DFT results

Q: What does r2SCAN+SOC give for electrons in Hf7TiO16 (P-1) (remark: The electrons are so heavy that they may hop rather than move in bands, which the calculation assumes)?
A: The thermoelectric power at 900 K and a carrier density of 1e+18 cm⁻³ is -794 μV/K, the thermoelectric power at 900 K and a carrier density of 1e+19 cm⁻³ is -595 μV/K, the thermoelectric power at 900 K and a carrier density of 1e+20 cm⁻³ is -396 μV/K and the thermoelectric power at 900 K and a carrier density of 1e+21 cm⁻³ is -195 μV/K.

Q: What does r2SCAN give for RuBiO4 (C2/c) (at 600 K)?
A: The median mean free path of heat-carrying phonons is 5.4 nm, the median heat-carrier speed is 2.1 km/s and the median τ_ph (heat carriers) is 3.6 ps.

Task: estimate the r2SCAN result for rhabdophane-type NdPO4.
Answer: maximum phonon wavenumber 1156 1/cm, ω_LO,max at Γ 1156 1/cm, average phonon wavenumber 466 1/cm, Debye temperature from the mean phonon frequency 893 K, maximum phonon gap 319 1/cm and zero-point energy 86.6 meV atom⁻¹

Task: estimate the r2SCAN+rVV10 result for CrBeCsSe3 (Cmcm) (at 600 K).
Answer: median mean free path of heat-carrying phonons 5.9 nm, median heat-carrier speed 1.9 km/s and median τ_ph (heat carriers) 3.4 ps